1. low quartz (SiO2), Os_{Si}, charge +2, spin 1, about C2 symmetry, nucleus: Si with 4 O at 1.58 to 1.74 Å, 3.25 Å from the atom with the most spin, mean of 2 alike: PBEsol on HSE06 geometries (remark: the ground state is unsure; the isotropic part lacks core polarization) isotropic ²⁹Si hyperfine coupling a -8.14 MHz, axial ²⁹Si hyperfine coupling b (A∥ = a + 2b) -1.14 MHz
2. gaseous NbEtF4, name: ethyltetrafluoroniobium: binary-encounter-Bethe (BEB) theory on G0W0 levels//ωB97X-D3(BJ) (remark: not checked against measurements) total electron-impact ionization cross section at 100 eV 14.2 Å², total electron-impact ionization cross section at 200 eV 12.4 Å², total electron-impact ionization cross section at 500 eV 7.91 Å², total electron-impact ionization cross section at 1000 eV 4.96 Å²
3. the gas-phase reaction Cu(nacnac)(PF3) → Cu(nacnac) + PF3, nacnac: N,N'-dimethyl-2,4-pentanediiminato: ωB97M-V//PBE0-D3(BJ) (remark: this method missed its lab check) Gibbs energy of reaction at 500 K and 1 bar 30 kJ/mol, Gibbs energy of reaction at 700 K and 1 bar -5 kJ/mol
4. amorphous SrTiO3, reaction Ti-O + H2 → Ti-H + H-O of one molecule with one Ti-O bond, at one 1.84 Å bond picked for a low product, with the attacked Ti bonded to 5 O, and the leaving O to 1 Ti and 4 Sr at angles of 89°, 95°, 105° and 159° to the bond: PBE0-D3(BJ) on r2SCAN+rVV10 geometries (remark: a learned potential made the glass; reducing the cations instead may be far more favourable; the attacked bond doesn't fully break) calculated gap of the cell at Γ (at the transition state) 5.55 eV, calculated gap of the cell at Γ (in the product) 5.33 eV
5. m-HfO2, nearest-neighbor W_{Hf}–C_{O} pair, charge -2, spin 1, on the O site with 4 Hf at a mean 2.20 Å, about C1 symmetry, nucleus: Hf with 7 O at 2.03 to 2.27 Å, 3.92 Å from the atom with the most spin: DFT-HSE06 (remark: hardly checked against measurements for such a metal; the isotropic part lacks core polarization) isotropic ¹⁷⁷Hf hyperfine coupling a 6.59 MHz, axial ¹⁷⁷Hf hyperfine coupling b (A∥ = a + 2b) -0.19 MHz
6. ZrO2 in the tetragonal P42/nmc structure with Nd replacing 6.25% of the cations, charge-balanced by vacancies on 1.56% of the O sites, epitaxial constraint: polar phase (111), biaxial strain -2%, orientation of lowest energy for this phase, 1 SQS, Zr30Nd2O63: HSE06 on r2SCAN+rVV10 geometries (remark: not checked against measurements; 4f levels left out) highest filled level relative to the polar Pca21 film's (aligned at the anions) -0.07 eV, lowest empty level relative to the polar Pca21 film's (aligned at the anions) 0.38 eV
7. NbC in No. 225, bismuth diffusion via vacancies, substituting for Nb, as a complex with a vacant Nb site: optB86b-vdW on r2SCAN geometries (remark: the same calculation in r2SCAN missed its lab check; an upper bound) activation energy of diffusion at a fixed vacancy concentration 3.40 eV
8. amorphous InGaZnO4 surface at a coverage of 6.9 OH per nm², Cl atom (in ClHInO; bonded to In; accepting an H bond from O) of the adsorbed product of the step O-InCl2* + H2O → O-InCl(OH)* + HCl (earlier: InCl3 monomer binds at O-H and loses Cl as HCl), adsorbed at a surface density of 0.86 × 10¹⁴ per cm²: PBEsol ΔSCF on r2SCAN+rVV10 geometries (remark: not checked against measurements; one small patch, and a learned potential made the glass; the surface is metastable, as it has a lower form; the product may have lower forms) core-level Cl 2p3/2 binding-energy shift (relative to Cl bonded to In in gaseous InCl3) -2.43 eV
9. antiparallel CdCl2/SnSe2 heterobilayer with AbC AcB stacking (CdCl2 on top), sites labeled bottom to top, uppercase for anions and lowercase for cations, strained to the same lattice parameter: rev-vdW-DF2 (remark: not checked against measurements) valence band maximum relative to the vacuum above -6.082 eV, conduction band minimum relative to the vacuum above -5.368 eV
10. adsorbate-free Al(111), reaction NH3 → NH2* + H* (dissociative adsorption), 1.10 nm² simulation cell: rev-vdW-DF2//r2SCAN+rVV10 (remark: not checked against measurements) adsorption energy before reaction (negative if bound) -0.71 eV, reaction energy (from the separated reactants to the product) -0.05 eV, reaction energy (from the separated reactants to the product, at the best site found) -0.47 eV
11. beta-Si3N4, Tc_{Si}, charge +1, spin 1, about Cs symmetry, nucleus: Si with 4 N at 1.71 to 1.75 Å, 2.95 Å from the atom with the most spin: DD-PBE0 on HSE06 geometries net spin on the atom (in its Voronoi cell) 0.010 electrons
12. pristine (0001) facet of α-phase Al2O3, C atom (in C2H6ClSi; bonded to 3 H and Si; C-Si 1.83 Å) of reacted SiMe2Cl2 (split into C2H6ClSi (on O) and Cl (on Al)), adsorbed at a surface density of 0.73 × 10¹⁴ per cm²: r2SCAN ΔSCF on r2SCAN+rVV10 geometries (remark: not checked against measurements; other products may be lower) core-level C 1s binding-energy shift (relative to C bonded to 3 H and Si in gaseous SiMe2Cl2) -1.94 eV, initial-state part of the C 1s shift (relative to C bonded to 3 H and Si in gaseous SiMe2Cl2) -0.99 eV, final-state (screening) part of the C 1s shift (relative to C bonded to 3 H and Si in gaseous SiMe2Cl2) -0.95 eV
13. reaction SiHI2* → SiI2* + H* on Ru/Si-terminated CsCl-type RuSi(110) precovered with 14.4 F per nm², periodic surface cell of 0.97 square nanometres: harmonic transition-state theory on optB88-vdW//rev-vdW-DF2 (remark: the same calculation in rev-vdW-DF2 missed its lab check on clean surfaces' barriers; the surface itself rearranges; the layer rearranges into a lower form than its reference; an adsorbed state may be short-lived; the layer has a lower arrangement that the search missed; the search may have missed a lower arrangement of the layer; may include a further rebuilding of the surface; the layer is metastable; only an estimate, as no saddle converged; may be too fast, as any rise to the separated fragments isn't counted) log10 of the backward rate constant in s⁻¹ (300 °C, per site at unit coverages) 3.3
14. cubic Sc2O3, Ge_{i}, in the energetically most favorable arrangement on its migration route: DFT-r2SCAN (remark: not checked against measurements) lowest principal value of the elastic dipole (positive if it expands the crystal) (charge 0) 15.9 eV, middle principal value of the elastic dipole (positive if it expands the crystal) (charge 0) 15.9 eV, highest principal value of the elastic dipole (positive if it expands the crystal) (charge 0) 21.3 eV
15. N* on clean WC(0001) (W termination), adsorbate surface density 1.14 × 10¹⁸ m⁻²: rev-vdW-DF2 shortest bond from adsorbate N to surface W 2.00 Å
16. 4H-SiC, nearest-neighbor Ti_{Si}–S_{C} pair, 4H polytype, charge 0, spin 1, on the quasi-cubic site of C and the quasi-cubic site of Si, about C3v symmetry, nucleus: Si with 3 C at 1.84 to 1.86 Å and 1 S at 2.16 Å, 3.73 Å from the atom with the most spin, mean of 3 alike: PBEsol on HSE06 geometries (remark: the isotropic part lacks core polarization) isotropic ²⁹Si hyperfine coupling a -23.0 MHz, axial ²⁹Si hyperfine coupling b (A∥ = a + 2b) -1.67 MHz
17. Si(100)-(2×1), with one Br on each dimer atom, Cl atom (in Cl2MoO2; bonded to Mo; one of 2 alike) of reacted MoO2Cl2 (turned into BrCl2MoO2 (with Br from the slab, on Si)), coverage 0.85 per nm²: r2SCAN+rVV10 (remark: other products may be lower) bond length Cl-Mo 2.30 Å, height above the adsorbate-free surface's top heavy atom 2.2 Å
18. Ni(111) whose terrace holds 1.2 I atoms per nm², etch step *Ni + *I → NiI(g) (the Ni is an adatom, and takes I from the terrace), in-plane supercell area: 0.83 nm2: RPBE//r2SCAN+rVV10 (remark: not checked against measurements) reaction energy (to the adsorbed products, before desorption) -0.01 eV, reaction energy (to the adsorbed product in its lowest form found) -0.12 eV
19. near-interface Si dangling bond backed by three Si, HfSiO4 on Si(001), 0.6 Å into the Si from interface 1, the upper (001) face of Si against HfSiO4, total charge 0, reaction: Si• + H2S → Si-SH + H: HISS (remark: one path at one site in one model; the released atom ends up bonded, not free; an end point may not be fully relaxed; not checked against measurements) energy of the final state relative to the neutral dangling bond alone and H2S in the gas 0.93 eV
20. α-AlF3(01-12) at its fivefold site, reaction Al(OiPr)2* + F* → Al vacancy + AlF(OiPr)2(g) at a top Al atom (originally bonded to 5 F), 1.92 nm² cell: rev-vdW-DF2//r2SCAN+rVV10 (remark: not checked against measurements; a state may be metastable) desorption energy of the etch product 4.80 eV
21. TiN(111), with a full layer of O in the places of the next N, one impact of a neutral 25 eV Ar atom, impinging normally, impact parameters 0.46 Å (O, 0.9 Å above the top) and 1.34 Å (Ti, at the top), slab 0 K: r2SCAN molecular dynamics (remark: one trajectory, not a mean) greatest depth of the Ar (below the host's highest atom, negative above it) -1.32 Å, closest approach of the projectile to any N atom 2.94 Å, closest approach of the projectile to any O atom 1.58 Å, closest approach of the projectile to any Ti atom 1.99 Å, greatest recoil energy of any of the slab's Ti atoms 3.20 eV, greatest recoil energy of any of the slab's N atoms 2.29 eV
22. clean InP (001) 2×4 mixed-dimer structure, reaction NH3(g) → NH2* + H* (dissociative adsorption; NH2 goes to the In atom and H to the P atom) at the two atoms of one dimer (bare In and bare P), computational cell spanning 2.77 nm^2: transition-state theory on rev-vdW-DF2//r2SCAN+rVV10 (remark: r2SCAN+rVV10 missed its lab check on barriers) log10 of the rate of crossing the barrier in s⁻¹ (from the gas at 1 Torr, per free site, 400 °C) -1.1, log10 of the rate of crossing the barrier in s⁻¹ (from the gas at 1 Torr, per free site, 550 °C) -0.4, log10 of the rate of crossing the barrier in s⁻¹ (from the gas at 1 Torr, per free site, 700 °C) 0.2, log10 of the rate constant of crossing the barrier in s⁻¹ (from the adsorbed state, 400 °C) 3.1, log10 of the rate constant of crossing the barrier in s⁻¹ (from the adsorbed state, 550 °C) 4.7, log10 of the rate constant of crossing the barrier in s⁻¹ (from the adsorbed state, 700 °C) 5.8
23. Ba-site-substituted BaTiO3 in the perovskite structure (4 Pb per 8 f.u.), single SQS cell, stress σ = 0, SG P42mc, pseudocubic setting with a ≤ b ≤ c: r2SCAN+rVV10 (remark: this method missed its lab check; the cell is polar, so this may be a frozen ferroelectric's response) soft-mode frequency along a 85 cm-1, soft-mode frequency along b 85 cm-1, soft-mode frequency along c 86 cm-1, soft-mode share of the ionic permittivity along a 0.14, soft-mode share of the ionic permittivity along b 0.14, soft-mode share of the ionic permittivity along c 0.14
24. bare Ir(111), band of the antisymmetric N-C stretch of CH3 bonded to N (mixed with the rock of CH3 bonded to N; the higher in wavenumber of 2 such; one mode per cell) at the reacting site after the step SiMe3* → SiMe2* + Me* (earlier: SiMe3(NMe2) dissociates at its bond to NMe2), 1.0 nm² cell: rev-vdW-DF2 (remark: the product may have lower forms) mean length of the stretching bonds 1.474 Å